Computed values

Crystal, System, Method, Remark, Result
"slab model of the tetragonal Hf0.5Zr0.5O2 (101) surface (P42/nmc, free-standing, 6 cation layers)", "indexed on a 3.6 × 3.6 × 5.2 Å cell, Hf and Zr in alternate planes, bare, doped with 1 Ge for Hf per 45 Å² cell, dopants in the second cation layer", PBEsol on r2SCAN+rVV10 geometries, not checked against measurements, "E_sol (from rutile GeO2, releasing m-HfO2) 0.055 eV per Ge; Δ(E_vac,near − E_vac,far) on doping (faces near to and far from the dopants) 0.09 eV"
"freestanding ZrO2 membrane with (-111) faces and 6 cation layers, derived from the monoclinic P21/c polymorph", "bare, doped with 1 Ge for Zr per 44 Å² cell, dopants in the second cation layer", r2SCAN on r2SCAN+rVV10 geometries, not checked against measurements, "E_sol (from rutile GeO2, releasing m-ZrO2) 1.080 eV per Ge; Δ(E_vac,near − E_vac,far) on doping (faces near to and far from the dopants) -0.08 eV"